Simulation summary

## Cu4In2Al2S6TeSe (space group P1)
rVV10 results
hole mass (harmonic mean over directions): 0.408 m_e

## rhombohedral Al6C3N2 (space group R-3m), In incorporated on the Al sublattice (In_Al) (next to 1 N), doped with 16.7% indium
HSE06 results
calculated widest gap near the Fermi level: 0.654 eV
calculated gap between filled and empty levels: 0.654 eV

## (100)-oriented orthorhombic PtGeS surface (space group Pca21), film 11.7 angstroms in thickness
N12-SX results
calculated smallest direct gap: 0.695 eV

## trigonal MnCo3Al2 (space group P-3m1), Ga incorporated on the Al sublattice (Ga_Al) (site 3 of 3), 1/12 substitution
r²SCAN+rVV10 results
density of states within about 0.4 eV of the Fermi level: 0.516 states/eV per atom
spin polarisation near the Fermi level: 35.06 %
net spin moment of the cell: 27.11 μB
largest spin moment on one atom: 3.163 μB

## monoclinic MgGaAlO4 (space group Cm), Pb incorporated on the Al sublattice (Pb_Al) (6-fold site), 1/8 substitution
PBEsol results
calculated widest gap near the Fermi level: 1.722 eV
calculated gap between filled and empty levels: 0.000 eV

## Au4Al (space group Cmmm), (010) surface, 14.6 Å film
r²SCAN results
mean distance to the nearest neighbour: 2.599 Å
distance between the film's outermost nuclei: 12.90 Å
shortest distance between two atoms: 2.562 Å

## C40 MoSi2
r²SCAN results
calculated gap between filled and empty levels: 0.156 eV

## PtPdS4 (space group C2/m)
HSE06+D3(BJ) results
volume: 17 Å³/atom

## HfNb2Si2 (space group P4/mbm), (100) surface, 6.8 Å film
PET-OMat-S (machine-learned potential) results
surface energy: 2.4 J/m2

## tetragonal Cd2SnS4 (space group I-4)
PBEsol results
volume: 25 Å³/atom

## tetragonal ordered MoGe0.75Si1.25 (space group P4mm), neutral Si vacancy (V_Si) (site 5 of 5), 48-atom cell, chemical potentials of the pure elements
MACE-MPA-0 (machine-learned potential) results
defect formation energy: 2.6 eV

## In2S3 (space group Imm2), (110) surface, 11.2 Å film
HISS results
electron affinity: 4.4 eV

## trigonal TiPt2Se3Te3 (space group P3m1), Br incorporated on the Te sublattice (Br_Te) (site 3 of 3), 1/12 substitution
r²SCAN+D3(BJ) results
lattice constant a: 3.836 Å
lattice constant c: 16.71 Å
mean distance from the doped site to its 3 nearest neighbours: 2.689 Å
change in volume per atom: 0.219 %

## W (space group Im-3m), Sb substituting for W, 1 in 32
r²SCAN results
density of states within about 0.4 eV of the Fermi level: 0.444 states/eV per atom

## monoclinic Ga3SiCPN2 (space group Pm)
r²SCAN results
bulk modulus: 158 GPa

## Gd2Si2O7 (space group P21/c), (010) surface, 5.5 Å film
PBEsol results
ionization energy: 5.9 eV

## δ-TaNO
WC results
remark: doubtful: it includes the strain energy of another functional's geometry
energy of formation: -1.9 eV/atom

## triclinic ordered Si0.5Ge0.5 (space group P1), Bi incorporated on the Si sublattice (Bi_Si) (site 6 of 7), 1/14 substitution
PET-OMAD-S (machine-learned potential) results
substitution energy: 1.3 eV

## hexagonal V4GeSiN2 (space group P-6m2)
PBEsol results
remark: without LO-TO splitting
top optical phonon: 617 cm-1

## Y2Ni3Cu (space group P63/mmc), neutral Cu-on-Y antisite, 36-atom cell, from the pure elements
HSE06 results
remark: doubtful: it includes the strain energy of another functional's geometry
defect formation energy: 0.0 eV

## (110)-oriented cubic AgAt surface (space group F-43m), film 11.7 angstroms in thickness
r²SCAN+D3(BJ) results
surface energy: 0.2 J/m2

## rhombohedral MgCd6SeTe6 (space group R3m), neutral Te vacancy (V_Te) (site 5 of 6), supercell of 42 atoms
r²SCAN results
mean outward shift of the defect site's first shell of neighbours: -0.426 Å
largest shift of a host atom: 0.847 Å

## (100)-oriented tetragonal BaMg2AgZn surface (space group I4mm), film 9.1 angstroms in thickness
MS0 results
remark: doubtful: it includes the strain energy of another functional's geometry
surface energy: 0.7 J/m2

## orthorhombic AuAl (space group Cmcm), Cd incorporated on the Al sublattice (Cd_Al), 1/12 substitution
vdW-DF-C09 results
density of states within about 0.4 eV of the Fermi level: 0.263 states/eV per atom